Simulation summary

V4FeIr5 [P4/mmm] / MACE-MPA-0 (machine-learned potential) / shear modulus (Hill average): 117.0 GPa / Young's modulus (Hill average): 304.5 GPa / elastic constant C11: 458.6 GPa / elastic constant C12: 97.22 GPa / elastic constant C13: 194.6 GPa / elastic constant C33: 410.5 GPa
SnHg2ZnTe4 [R3m] / LDA / electron effective mass: 0.11 electron masses
Mn3Ni [P-4m2] / MACE-MPA-0 (machine-learned potential) / volume: 11.3 Å³ per atom
RbCrVCl6 [P312] / HSE06 / magnetic moment: 0.67 μB per atom
MgLaIrGe2 [F222], ordered variant in F222 / HSE06 (remark: doubtful: it includes the strain energy of another functional's geometry) / formation energy: -0.73 eV per atom
Hf2Ir [I4/mcm] / r2SCAN / density: 15.40 g/cm³ / mean distance to the nearest neighbour: 2.770 Å / lattice constant a: 6.424 Å / lattice constant c: 5.740 Å / mean distance from the Hf site to its 15 nearest neighbours: 3.242 Å
BeNa2GeS4 [I-4] / MS2 / electron effective mass: 2.60 electron masses
Cu2MoI6 [R-3] / HSE06 / magnetic moment: 0.22 μB per atom
SrMnZn3 [Pm-3m] / HSE06 (remark: not the ground state) / density of states within about 0.4 eV of the Fermi level: 0.598 states/eV per atom / largest spin moment on one atom: 4.129 μB
manganese dihydride [I4/mmm], 10 GPa / HSE06 (remark: not the ground state) / calculated band gap: 0.00 eV
Pd3Ni3Ag2AuGa6 [R3] / r2SCAN / density of states within about 0.4 eV of the Fermi level: 0.457 states/eV per atom
HfPdNiAl [F-43m] / PBEsol / volume: 14.9 Å³ per atom
ordered Ta0.2Nb0.8Mo [P4/mmm] / LDA / volume: 16.1 Å³ per atom
La3NiO [Pm-3m] / r2SCAN / density: 6.722 g/cm³ / mean distance to the nearest neighbour: 2.681 Å / lattice constant a: 4.951 Å / mean distance from the Ni site to its 12 nearest neighbours: 3.501 Å
CsZnCdBO3Cl2 [R3], at 0.5 GPa / PET-OMat-S+D3(BJ) (machine-learned potential) / volume: 24.5 Å³ per atom
wurtzite-stannite CZGS [Pmn21], ε = +1.6% along [010], all other strain components zero / r2SCAN / mean distance to the nearest neighbour: 2.274 Å / shortest distance from Cu to its first shell of neighbours: 2.287 Å / longest distance from Cu to its first shell of neighbours: 2.319 Å
BiGaSO6 [P312] / LDA / electron effective mass: 0.71 electron masses
Cu2ZnGaTe4 [I-4] / SevenNet-l3i5 (machine-learned potential) (remark: without LO-TO splitting) / highest zone-center phonon: 193 cm⁻¹
Mn2Fe3Co2 [Cm], +5.4% shear strain between [010] and [001] / HSE12 / calculated band gap: 0.00 eV
BaTiP2 [R-3m] / r²SCAN+SOC / formation energy: -1.10 eV per atom
TiNbC [P-3m1], P-3m1 configuration, 25% heteroatomic pairs / HSE06 / density of states within about 0.4 eV of the Fermi level: 0.566 states/eV per atom
SrLaAu4Sn4 [P4mm] / PBEsol / lattice constant a: 4.638 Å / lattice constant c: 11.25 Å / density: 10.22 g/cm³ / mean distance to the nearest neighbour: 2.852 Å
C12H8Br2AuN4 [P-1] / r²SCAN+SOC (remark: doubtful: the average over energy may be far from the value at the Fermi level itself, and can even change the other way) / density of states within about 0.4 eV of the Fermi level: 0.104 states/eV per atom
Ca2Au5Al2 [P4/mmm], +1% biaxial strain in the (100) plane / PBEsol+D3(BJ) (remark: doubtful) / density of states within about 0.2 eV of the Fermi level: 0.430 states/eV per atom